First-principles data

Al3Co5 (Cmmm, #65) by SOGGA11 (remark: doubtful: it includes the strain energy of another functional's geometry) -> enthalpy of formation -0.35 eV atom⁻¹
C3Sc2W2 (C2/m, #12), (001) face, 5.2 Å thick by DFT-PBEsol -> computed band gap 0.00 eV
InLi2Ni (F-43m, #216), (110) face, 10.8 Å thick by r²SCAN+rVV10 (remark: doubtful: it includes the strain energy of another functional's geometry) -> specific surface energy 1.08 J/m^2
CuFeSb (R3m, #160), substitutional Mn on the Cu site (MnCu) (8-fold site), 1/8 substitution by DFT-r2SCAN -> electronic density of states near the Fermi level (within about 0.4 eV) 0.447 states/eV per atom, spin polarization near the Fermi level -11.52 %, total spin magnetic moment of the cell 25.08 Bohr magnetons, maximum local spin moment 3.883 Bohr magnetons
ordered MgS0.25Te0.75 (Pmm2, #25), substitutional P on the S site (PS), 1/4 substitution by DFT (LDA) (remark: doubtful: it includes the strain energy of another functional's geometry) -> substitution energy 3.12 eV
nickel tantalate (P4_2/mnm, #136), substitutional Sb on the Ta site (SbTa), 1/8 substitution by DFT-HSE06 -> a-axis lattice constant 4.723 Å, lattice parameter c 9.116 Å, ⟨d⟩ from the doped site to its 6 NNs 1.980 Å, lattice volume change on a per-atom basis -0.116 %
gadolinium tantalate (P2/c, #13), substitutional K on the Gd site (KGd), 1/4 substitution by DFT-PBEsol -> a-axis lattice constant 5.167 Å, cell length b 5.570 Å, lattice parameter c 5.415 Å, ⟨d⟩ from the doped site to its 8 NNs 2.595 Å, lattice volume change on a per-atom basis 3.672 %
Au2Sn3 (P6_3/mmc, #194), neutral vacant Au site (VAu), 40-atom simulation cell, Sn-rich chemical potentials by DFT-r2SCAN -> E_form 0.48 eV
MgBeZnTe3 (P3m1), (11-20) surface, 10.6 Å film by DFT (LDA) -> computed band gap 1.93 eV
Al6CoRh3Ru2 (I4/mmm, #139), neutral vacant Rh site (VRh) (8-fold site), supercell size: 24 atoms, reference: pure elements by DFT-HSE06 (remark: doubtful: it includes the strain energy of another functional's geometry) -> E_form 3.26 eV
LiO6ScSi2 clinopyroxene (C2/c, #15), (001) face, 5.0 Å thick by DFT-PBEsol -> computed band gap 3.24 eV
MgBePb2P4 (I-4) by DFT-PBEsol -> enthalpy of formation -0.03 eV atom⁻¹
AsNiPt5 (Pmmm, #47), substitutional Sn on the As site (SnAs), 1/4 substitution by DFT-PBEsol -> a-axis lattice constant 3.837 Å, cell length b 3.846 Å, lattice parameter c 7.340 Å, ⟨d⟩ from the doped site to its 8 NNs 2.647 Å, lattice volume change on a per-atom basis 1.887 %
PtRh8 (I4/mmm, #139), (110) face, 11.4 Å thick by r²SCAN+SOC -> electronic density of states near the Fermi level (within about 0.2 eV) 1.431 states/eV per atom
Fr2PdBr6 (Fm-3m), Co substituting for Pd, 1 in 4 by r²SCAN+rVV10 -> computed widest DOS gap near the Fermi level E_F 0.658 eV, computed HOMO-LUMO energy gap ΔE_HL 0.000 eV
trinickel aluminide (Pmmn, #59), (100) face, 8.1 Å thick by SCAN+rVV10 (remark: doubtful: it includes the strain energy of another functional's geometry) -> specific surface energy 2.41 J/m^2